Computed values

TiMo (Cmme, #67), (010) surface plane, 6.8 Å thick film by PET-OMat-S (machine-learned potential) => γ_surf 2.10 J/m2
ordered PdCd0.5Hg1.5Al (Pm, #6) by DFT-PBE => calculated bandgap energy 0.00 eV